r2SCAN gives Ga substituting for Si (site 2 of 2) in ScSi2TaO8 (I-4m2) (1 in 6) a net spin magnetisation per cell of 0.999 Bohr magnetons and a maximum site-projected spin moment of 0.133 Bohr magnetons.

PBEsol predicts that neutral v_O (5-fold site) in monoclinic MgV2O6 (magnesium metavanadate) (#12) (27-atom cell) has a net spin magnetisation per cell of 2 Bohr magnetons and a maximum site-projected spin moment of 0.842 Bohr magnetons.

LDA predicts that neutral Zn_i in trigonal ZnSnAs2 (zinc tin arsenide) (#156) (36-atom cell) has a net spin magnetisation per cell of 0.000 Bohr magnetons and a maximum site-projected spin moment of 0.000 Bohr magnetons.

PBE gives Bi_Sb in tetragonal cesium manganese antimonide (CsMnSb) (#129) (1 in 8) a net spin magnetisation per cell of 0.000 Bohr magnetons and a maximum site-projected spin moment of 4.484 Bohr magnetons.

PBEsol gives a neutral F interstitial in ilmenite-type ZnGeO3 (R-3) (40-atom cell) a net spin magnetisation per cell of 1 Bohr magnetons and a maximum site-projected spin moment of 0.242 Bohr magnetons.

PBE+D3(BJ) gives a neutral S-on-Mo antisite in WMoS3Se (P3m1) (24-atom cell) (remark: doubtful) a net spin magnetisation per cell of 0.128 Bohr magnetons and a maximum site-projected spin moment of 0.014 Bohr magnetons.

PBEsol predicts that Mn substituting for Cu in chalcopyrite CuGaSe2 (I-42d) (under -1.6% of biaxial strain in the (001) plane, 1 in 8) has a net spin magnetisation per cell of 4.075 Bohr magnetons and a maximum site-projected spin moment of 3.597 Bohr magnetons.

PBE+D3(BJ) gives Bi_Te in trigonal In4TeSe2S (#156) (1 in 4) (remark: doubtful: the moment doesn't fit the electron count, so bands are partly filled on this k-mesh) a net spin magnetisation per cell of 0.690 Bohr magnetons and a maximum site-projected spin moment of 0.185 Bohr magnetons.

r2SCAN gives Ni substituting for Ga in CdZnGa4O8 (F-43m) (1 in 8) a net spin magnetisation per cell of 1 Bohr magnetons and a maximum site-projected spin moment of 0.913 Bohr magnetons.

r²SCAN+rVV10 gives O_N (site 3 of 4) in alpha-germanium nitride (1 in 16) (remark: doubtful) a net spin magnetisation per cell of 0.384 Bohr magnetons and a maximum site-projected spin moment of 0.038 Bohr magnetons.

PBE+D3(BJ) gives neutral V_O in tetragonal magnesium lead oxide (MgPbO2) (#99) (32-atom cell) (remark: doubtful) a net spin magnetisation per cell of 0.217 Bohr magnetons and a maximum site-projected spin moment of 0.019 Bohr magnetons.

PBEsol predicts that V substituting for Zr in HfZr2TiO8 (C222) (25% V) has a net spin magnetisation per cell of 1 Bohr magnetons and a maximum site-projected spin moment of 0.706 Bohr magnetons.

r²SCAN+D3(BJ) predicts that Nb_Mo (next to 6 Se) in trigonal Mo2SSe3 (#156) (12.5% Nb) (remark: doubtful: the moment doesn't fit the electron count, so bands are partly filled on this k-mesh) has a net spin magnetisation per cell of 0.688 Bohr magnetons and a maximum site-projected spin moment of 0.137 Bohr magnetons.

HSE06 predicts that Mo substituting for Ta in Li2TaNbO6 (R3) (1 in 4) (remark: doubtful) has a net spin magnetisation per cell of 1 Bohr magnetons and a maximum site-projected spin moment of 0.451 Bohr magnetons.

r2SCAN predicts that neutral V_Sn (site 1 of 2) in tetragonal copper indium tin phosphide (CuInSn2P4) (#82) (32-atom cell) (remark: doubtful: the moment doesn't fit the electron count, so bands are partly filled on this k-mesh) has a net spin magnetisation per cell of 0.555 Bohr magnetons and a maximum site-projected spin moment of 0.040 Bohr magnetons.

r2SCAN gives neutral V_Au (site 2 of 2) in monoclinic gold tin sulfide (Au2SnS3) (#9) (36-atom cell) a net spin magnetisation per cell of 1 Bohr magnetons and a maximum site-projected spin moment of 0.226 Bohr magnetons.

LAK predicts that neutral C_i in 4H-silicon carbide (32-atom cell) (remark: doubtful: the moment doesn't fit the electron count, so bands are partly filled on this k-mesh) has a net spin magnetisation per cell of 1.062 Bohr magnetons and a maximum site-projected spin moment of 0.291 Bohr magnetons.

LAK predicts that a neutral V-on-Y antisite in YVO4 (I41/amd) (36-atom cell) has a net spin magnetisation per cell of 2 Bohr magnetons and a maximum site-projected spin moment of 1.855 Bohr magnetons.

r²SCAN+rVV10 gives neutral V_Si in orthorhombic tridymite (silica) (#20) (36-atom cell) a net spin magnetisation per cell of 4 Bohr magnetons and a maximum site-projected spin moment of 0.757 Bohr magnetons.

rVV10 gives P_O (site 4 of 12) in monoclinic tungsten molybdenum oxide (WMo3O12) (#6) (8.33% P) (remark: doubtful: the moment doesn't fit the electron count, so bands are partly filled on this k-mesh) a net spin magnetisation per cell of 0.835 Bohr magnetons and a maximum site-projected spin moment of 0.327 Bohr magnetons.

WC predicts that Cu substituting for Mg in MgO (Fm-3m) (1 in 16) has a net spin magnetisation per cell of 1 Bohr magnetons and a maximum site-projected spin moment of 0.582 Bohr magnetons.

PBEsol predicts that neutral V_Sn in monoclinic SnSiO4 (#7) (24-atom cell) (remark: doubtful: the cell isn't fully relaxed) has a net spin magnetisation per cell of 2 Bohr magnetons and a maximum site-projected spin moment of 0.450 Bohr magnetons.

PBE predicts that Bi_Se (site 1 of 4) in trigonal WMoS2Se2 (#156) (1 in 12) (remark: doubtful) has a net spin magnetisation per cell of 0.000 Bohr magnetons and a maximum site-projected spin moment of 0.000 Bohr magnetons.

PBEsol gives neutral Zn_Ga in cubic magnesium zinc gallium oxide (MgZnGa4O8) (#216) (28-atom cell) a net spin magnetisation per cell of 0.998 Bohr magnetons and a maximum site-projected spin moment of 0.133 Bohr magnetons.